First-principles data

| Formula | Space group | System | Theory | Remark | Result |
|---|---|---|---|---|---|
| bare Ru(0001) | - | reaction HfCl4 → HfCl3* + Cl* at a full inhibitor layer of (dimethylamino)trimethylsilane (bound by SiMe3(NMe2) → SiC5H14N* + ½ H2; 1.9 per nm²), 1.57 nm² cell | rev-vdW-DF2//r2SCAN+rVV10 | not checked against measurements; the inhibitors move aside, over an unknown barrier | energy of the adsorbed products relative to the separated reactants -1.33 eV |
| SiC | P63mc | interstitial Li at the single Shockley stacking fault (4,2) on (0001), 6H polytype, Zhdanov numbers counted towards the Si face, charge +1 | PBEsol on r2SCAN geometries | not checked against measurements | ΔE_seg (most stable site in or adjacent to the polar fault vs. the side where the guest is lower in energy, < 0 if bound) 0.000 eV |
| H atom transfer from adsorbed CNH to the Si-terminated Mo5Si3(110) surface, leaving CN* | - | - | harmonic transition-state theory on RPBE//rev-vdW-DF2 | - | log10 of the forward rate constant in s⁻¹ at 200 °C 6.8; log10 of the forward rate constant in s⁻¹ at 300 °C 7.9; log10 of the forward rate constant in s⁻¹ at 400 °C 8.7; lg(k_rev/s⁻¹) at 300 °C, site-normalised, unit coverages 3.0 |
| second transition state in the aqueous cleavage of the Ga-N bond of [Ga(OH)3-NH2]⁻ (a cluster model of GaN in an alkali) by H2O2 (keeping its O-O bond) | - | 3 further explicit waters, etchant at 1 mol/L, a path on which the metal first binds the new group; at this point: Ga-N breaks | B3LYP-D4/C-PCM | - | length of the Ga–N bond to the leaving group 3.019 angstrom; abs(ν_imag) 118 1/cm |
| amorphous In-Ga-Zn oxide (In:Ga:Zn = 10:1:1) | - | In atom (bonded to 5 O; 2.70 Å from the defect) at an O vacancy (charge 0; the missing O was bonded to 4 In; nearest metals In at 1.7 Å, In at 2.3 Å, In at 2.6 Å, In at 2.7 Å and Ga at 3.4 Å) | LAK on r2SCAN geometries | such values missed their lab check, which had only other elements; a learned potential made the glass; it may ionize in a larger cell | ¹¹⁵In C_Q 360 MHz |
| N dopant at the O site of amorphous In-Ga-O with cation ratio In:Ga = 2:1 | - | in place of an O atom that was bonded to Ga at 1.92 and 1.94 Å and In at 2.06 Å, Fermi level at the bottom of the conduction band, with 1/2 N2 and 1/2 O2 as references | HSE06 (relaxed in HSE06) | a learned potential made the glass; not checked against measurements, and a related check on crystals missed; one site in one model; the glass itself moved as HSE06 relaxed it | defect formation energy, q = +1 4.17 eV; defect formation energy, q = -1 4.07 eV |
| interstitial F at the (011) twin boundary in MnP-type NiSi | - | one solute atom per 0.66 nm² | RPBE | not checked against measurements | Rice-Wang change in cleavage work per impurity atom (negative when embrittling), impurity at its minimum-energy site on either cleaved surface -4.70 eV |
| bare Cu(111) versus methylated amorphous SiO2 (a model of SiOCH), with 2.8 Si-CH3 and 1.4 OH per nm² | - | initial uptake of (ethylcyclopentadienyl)(pyrrolyl)ruthenium after the inhibitor bis(dimethylamino)dimethylsilane (100 Pa; a full layer wherever it stays), precursor at 10 Pa | transition-state theory on r2SCAN+rVV10 (no better than guessing on published processes) | this method missed its lab check on sticking probabilities; first steps on ideal surfaces, not a film's selectivity; one patch of a glass that a learned potential made; the slab may have a lower form; this approach missed its lab check on selectivity; uptake on Cu(111) may be too high; uptake on SiOCH is rough | orders of magnitude by which uptake on Cu(111) is faster than on SiOCH at 150 °C 17.1; orders of magnitude by which uptake on Cu(111) is faster than on SiOCH at 350 °C 8.7 |
| CoCp(CO)2 adsorbed on α-cristobalite SiO2(101) with 4.9 single silanols per nm² | - | coverage 0.61 per nm², intact | ωB97M-V//r2SCAN+rVV10 | the same calculation in r2SCAN+rVV10 missed its lab check | adsorption energy, defined as E(adsorbate/surface) − E(surface) − E(free adsorbate) -0.75 eV |
| otherwise H-covered Si(110) | - | reaction SnCl2(g) → SnCl2* (addition to dangling bonds; the Sn atom bridges the two sites) at two bonded surface atoms (bare Si and bare Si), 1.25 nm² cell | transition-state theory on rev-vdW-DF2//r2SCAN+rVV10 | r2SCAN+rVV10 missed its lab check on barriers; a barrierless path may exist; a lower path may exist | log10 of the gas-surface reaction rate in s⁻¹ per free site at a reactant gas pressure of 1 Torr and 800 °C 4.2; log10 of the gas-surface reaction rate in s⁻¹ per free site at a reactant gas pressure of 1 Torr and 1000 °C 3.8; lg(k/s⁻¹), adsorbed state → TS, at 400 °C 10.8; lg(k/s⁻¹), adsorbed state → TS, at 600 °C 11.2; lg(k/s⁻¹), adsorbed state → TS, at 800 °C 11.4; lg(k/s⁻¹), adsorbed state → TS, at 1000 °C 11.6 |
| amorphous MoO3 surface bearing 4.1 OH groups per square nanometer, a model of the native oxide on Mo metal | - | reaction MoCl5 → MoCl4* + Cl* at a full inhibitor layer of 3-hexyne (bound by hexyne + H* → C6H11*; 2.7 per nm²), less one molecule per cell,, cell footprint 1.46 nm² | r2SCAN+rVV10 | one patch of a glass that a learned potential made | shorter of the two Mo-O distances involved in the reaction at the transition state 1.75 angstrom; longer of the two Mo-O distances involved in the reaction at the transition state 2.12 angstrom; shorter of the two Cl-Mo distances involved in the reaction at the transition state 2.39 angstrom; longer of the two Cl-Mo distances involved in the reaction at the transition state 3.15 angstrom |
| free pair of neutral iron and niobium atoms | - | energies in the center-of-mass system, classical scattering by the repulsive branch of the lowest state identified | scalar-relativistic ωB97M-V | not checked against measurements | diffusion cross-section Q⁽¹⁾ at E = 100 eV 3.50 Å²; diffusion cross-section Q⁽¹⁾ at E = 300 eV 2.31 Å²; diffusion cross-section Q⁽¹⁾ at E = 1000 eV 1.35 Å²; diffusion cross-section Q⁽¹⁾ at E = 3000 eV 0.707 Å² |